{"compound": "a parallel bilayer of MoSe2 sliding from AbA BcB to AbA CaC stacking", "system": "at -2% biaxial strain, sites lettered from the bottom, anions in capitals", "method": "r2SCAN+rVV10", "remark": "not checked against measurements", "lattice constant (fixed at the lone layer's with this strain) [Å]": 3.236, "change in the electrostatic potential step (vacuum above minus below) [mV]": 81.5, "switchable 2D polarization (half the magnitude of the change in the vertical dipole per area) [pC/m]": 0.361, "interlayer binding energy [meV/Å²]": 21.64, "sliding barrier [meV per unit cell]": 13.69, "sliding barrier per area [meV/Å²]": 1.510}
{"compound": "monoclinic HfO2", "space_group": "P2_1/c, no. 14", "system": "B at the Hf position (B(Hf)), charge state -1, off-site B (interstitial–vacancy-like), free-carrier scattering neglected, defect concentration 1×10²⁰ cm⁻³, directionally averaged", "method": "r2SCAN + T-matrix and Boltzmann transport", "remark": "this method missed its lab check on dopants that give free carriers; the host's anharmonic force constants fit less well than usual", "lattice thermal conductivity at 300 K (with only the defect's mass change) [W/(m K)]": 12.2}
{"compound": "Si adsorbed on free-standing single-layer 2H-MoS2", "method": "dielectric-dependent range-separated hybrid r2SCAN", "remark": "such values missed their lab check", "transition level above valence band (+2/+1) [eV]": 0.72, "transition level below conduction band (+2/+1) [eV]": 2.04, "transition level relative to the vacuum level (+2/+1) [eV]": -5.94, "transition level above valence band (+1/0) [eV]": 1.43, "transition level below conduction band (+1/0) [eV]": 1.33, "transition level relative to the vacuum level (+1/0) [eV]": -5.23}
{"compound": "ZrSiO4", "space_group": "I41/amd", "system": "La on Zr's site, in its lowest form at each charge", "method": "DD-r2SCAN", "remark": "not checked against measurements", "transition level above valence band (+1/0) [eV]": 0.73, "pressure coefficient of the transition level's height above the valence band (+1/0) [meV/GPa]": -6, "pressure coefficient of the transition level's depth below the conduction band (+1/0) [meV/GPa]": 33}
{"compound": "amorphous 5:1:6 indium-gallium-zinc oxide", "system": "Zn atom (bonded to 4 O at 1.97 to 2.06 Å), quenched, defect-free, sample ID 1", "method": "HSE06 on r2SCAN geometries", "remark": "such values missed their lab check; a learned potential made the glass", "quadrupole coupling C_Q of ⁶⁷Zn [MHz]": 32.5}
{"compound": "4H-SiC", "system": "F at the C position neighboring a Si vacancy defect (F(C)–Vac(Si)), 4H polytype, charge 0, spin 1/2, on the hexagonal site of C and the quasi-cubic site of Si, about C1 symmetry, nucleus: C with 3 Si at 1.78 to 1.80 Å, 3.34 Å from the atom with the most spin", "method": "HSE06 hybrid DFT", "principal ¹³C hyperfine value (smallest in size) [MHz]": 23.5, "principal ¹³C hyperfine value (middle in size) [MHz]": 23.6, "principal ¹³C hyperfine value (largest in size) [MHz]": 67.5, "core-polarization part of the isotropic ¹³C hyperfine coupling [MHz]": -16.5}
{"compound": "amorphous InGaZnO4", "system": "O atom (bonded to 2 In and 1 Zn; 3.20 Å from the defect) at an O vacancy (charge +2; the missing O was bonded to 2 In, 1 Ga and 1 Zn; nearest metals Zn at 2.5 Å, In at 2.5 Å, Ga at 2.7 Å, In at 2.8 Å and Zn at 3.1 Å)", "method": "HSE06 on r2SCAN geometries", "remark": "such values missed their lab check; a learned potential made the glass", "quadrupole coupling C_Q of ¹⁷O [MHz]": 5.70}
{"compound": "hydrogenated amorphous SiC with 42 atomic percent hydrogen (simulated as Si40C44H60)", "system": "reaction Si-Si + H2O → Si-OH + H-Si of one molecule with one Si-Si bond, Si–Si scission at a site chosen as representative, 2.31 Å bond, target Si bound to 1 H, 2 C and 1 Si, leaving-group Si to 2 C and 2 Si at 103°, 113° and 114° to the cleaved bond", "method": "transition-state theory on r2SCAN+rVV10", "remark": "not checked against measurements; the glass is a bond-switching model; other bonds change too; may be several orders of magnitude too high; no tunnelling or back reaction", "log10 of the rate constant in s⁻¹ (once the molecule is beside the bond, 25 °C)": -30.1, "log10 of the rate per bond in s⁻¹ (in equilibrium with the gas at 1 bar, 25 °C)": -33.4}